{"formula": "exit-channel complex of the gas-phase CoCl2 + AlI3 → CoClI + AlClI2 ligand exchange", "case": "quartet PES", "xc": "ωB97X-D3(BJ)", "Co-Cl bond length (bond that breaks during the reaction) [angstrom]": 2.46, "cobalt-chlorine bond order from Mayer analysis for the bond that the reaction breaks": 0.43, "Al-I bond length (bond that breaks during the reaction) [angstrom]": 5.15, "aluminum-iodine bond order from Mayer analysis for the bond that the reaction breaks": 0.00, "Co-I internuclear distance for the bond formed in going from reactants to products [angstrom]": 2.44, "Mayer bond index of the Co-I bond that the reaction creates": 1.22}
{"formula": "hafnium dioxide", "sg": "Pca2_1", "case": "pair made of an interstitial H atom and an Y dopant on a Hf site (H_i–Y_Hf), charge -1, spin 1/2, about C1 symmetry, nucleus: O with 4 Hf at 2.10 to 2.27 Å and 1 H at 2.29 Å, 2.29 Å from the atom with the most spin", "xc": "DD-PBE0 on HSE06 geometries", "remark": "this charge is never the stable one; the electron may be partly the host's own", "¹⁷O A_iso [MHz]": -24.7, "anisotropic part b of the ¹⁷O hyperfine interaction (A∥ = a_iso + 2b) [MHz]": -6.04, "¹⁷O quadrupolar coupling constant CQ [MHz]": -1.34, "spin-up minus spin-down electron count in the atom's Voronoi cell [electrons]": 0.038}
{"formula": "c-boron nitride", "case": "pair made of a vacant B site and a S dopant on a N site (Va_B–S_N), charge -1, spin 1/2, about C3v symmetry, nucleus: S with 3 B at 1.84 Å, part of the defect and with the most spin", "xc": "DFT-HSE06", "remark": "the isotropic part lacks core polarization", "³³S A-tensor eigenvalue with the smallest absolute value [MHz]": 396, "³³S principal hyperfine coupling constant of intermediate magnitude [MHz]": 396, "³³S principal hyperfine coupling constant of largest magnitude [MHz]": 501}
{"formula": "amorphous InGaZnO4 with 6.9 OH/nm²", "case": "band of the O-H stretch of hydrogen-bonded OH bonded to Ga and In (the lower in wavenumber of 2 such; one mode per cell) at the reacting site after the step O-H* + MoO2Cl2 → O-MoO2Cl* + HCl, slab model with a cell area of 1.2 nm²", "xc": "r2SCAN+rVV10", "remark": "such values missed their lab check in r2SCAN+rVV10; one small patch, and a learned potential made the glass; the product may have lower forms", "ω_harm [cm⁻¹]": 3275, "harmonic frequency with H replaced by D [cm⁻¹]": 2391}